Simulation summary

Calculations on In4BAsP2Sb2 (space group Cm) with r2SCAN+rVV10 yield a mixing energy relative to In4BAs3Sb2 and In4BP3Sb2 in the Cm structure of -2.884 meV/atom.